Simulation summary

Calculations on Ti6ZnAlC2 (space group P4/mmm) with DFT (PBEsol) yield a formation energy of -0.60 eV/atom.

Calculations on cubic Zn3AsSb (space group Pm-3m) with vdW-DF-C09 yield a formation energy of 0.51 eV/atom.